DFT-HSE06 gives MgSn3PbSe5 (Cm) a calculated E_g of 0.43 eV.
DFT-r2SCAN predicts that AgAl (P4/nmm, #129) has a calculated E_g of 0.00 eV.
DFT-HSE06 predicts that HgCd2 (I4/mmm, #139) has a calculated E_g of 0.00 eV.
MS-PBEl gives the (100) surface plane of AgSO4 (I-4, #82) (11.7 Å slab) a calculated E_g of 0.00 eV.
GW (G0W0@r2SCAN) predicts that the (100) surface plane of tetragonal AgTaO3 (5.5 Å slab) has a calculated E_g of 4.61 eV.
DFT-HSE06 predicts that Ba2AuP (R-3m, #166) has a calculated E_g of 1.30 eV.
DD-r2SCANH gives RbLi2AcBiSb (C2/m) a calculated E_g of 1.47 eV.
DFT-PBEsol predicts that the (11-20) surface plane of ScPo (P6_3/mmc, #194) (6.0 Å slab) has a calculated E_g of 0.00 eV.
HISS gives the (001) surface plane of WAlO4 (P2_1/c, #14) (10.0 Å slab) (remark: doubtful) a calculated E_g of 0.30 eV.
DFT (LDA) gives the (110) surface plane of Heusler MgNi2In (6.5 Å slab) a calculated E_g of 0.00 eV.
LAK predicts that the (110) surface of Na2LiRhH6 (Fm-3m) (7.6 Å film) has a calculated E_g of 3.15 eV.
DFT-HSE06 predicts that the (001) surface of ScZr2Bi (Cmcm) (8.5 Å film) has a calculated E_g of 0.00 eV.
r2SCAN+D3(BJ) gives the (100) surface plane of AgCu (P4/nmm, #129) (8.5 Å slab) a calculated E_g of 0.00 eV.
DFT-HSE06 predicts that the (110) surface plane of Nb2WCrC2 (P4mm, #99) (8.9 Å slab) has a calculated E_g of 0.00 eV.
DFT-HSE06 gives the (110) surface of TaNi4Al5 (P4/mmm) (4.0 Å film) a calculated E_g of 0.00 eV.
HSE12 predicts that α″-Fe8N has a calculated E_g of 0.00 eV.